Simulation summary

HSE06 + transition-state theory with r2SCAN prefactors run on H at an interstitial site in amorphous In-Ga-Zn oxide (In:Ga:Zn = 2:1:3 at. ratio) (remark: a learned potential made the glass; the activation energy is too high, to judge by measurements) finished: standard deviation over samples of the activation energy of the defect's diffusivity (charge +1, 100 to 400 °C) = 0.15 eV
r2SCAN + transition-state theory run on H at an interstitial site in amorphous In-Ga-Zn oxide (In:Ga:Zn = 1:4:1 at. ratio) (remark: a learned potential made the glass; the activation energy is too high, to judge by measurements) finished: standard deviation over samples of the activation energy of the defect's diffusivity (charge +1, 100 to 400 °C) = 0.12 eV
HSE06 + transition-state theory with r2SCAN prefactors run on H at an interstitial site in amorphous In-Ga-Zn oxide (In:Ga:Zn = 3:1:1 at. ratio) (remark: a learned potential made the glass; the activation energy is too high, to judge by measurements) finished: standard deviation over samples of the activation energy of the defect's diffusivity (charge +1, 100 to 400 °C) = 0.11 eV
DD-PBE0 + transition-state theory with r2SCAN prefactors run on H at an interstitial site in amorphous In-Si-Zn oxide (In:Si:Zn = 3:1:2 at. ratio) (remark: a learned potential made the glass; the activation energy is too high, to judge by measurements on In-Ga-Zn oxides) finished: standard deviation over samples of the activation energy of the defect's diffusivity (charge +1, 100 to 400 °C) = 0.10 eV